1. alpha-aluminum(III) oxide [R-3c, #167], C_O–Cu_i complex, most favourable atomic arrangement for each defect charge: DD-r2SCAN (remark: the supercell may bias an open shell's anisotropy; not checked against measurements) formation energy sensitivity to equibiaxial tensile strain in the (001) plane for the defect with charge 0, ∂E_form/∂ε -278 meV/%, lowest slope of formation energy vs. tensile strain among defect orientations, uniaxial stress along [100], charge 0 -119 meV/%, highest slope of formation energy vs. tensile strain among defect orientations, uniaxial stress along [100], charge 0 -74 meV/%
2. monoclinic hafnium(IV) oxide [P21/c, #14], C_O–Nb_Hf complex, most favourable atomic arrangement for each defect charge: HSE06 (remark: the supercell may bias an open shell's anisotropy; not checked against measurements) slope of defect formation energy vs. (001) biaxial tensile strain, charge state -2, Fermi level at VBM -122 meV/%, first derivative of the defect formation energy with respect to tensile strain, [100] uniaxial stress, q = -2, Fermi level pinned at the top of the valence band -108 meV/%